First-principles data

Calculations on monoclinic MgZnCl4 (C2/m, monoclinic) (biaxially strained by +0.8% in the (100) plane) with r2SCAN+D4 (remark: doubtful) yield a hole effective mass (harmonic mean over directions) of 1.365 m₀. With MACE-MPA-0 (machine-learned potential), we obtain for rhombohedral Pd2Fe3 (R-3m, rhombohedral) a cell volume per atom of 13.8 Å^3/atom.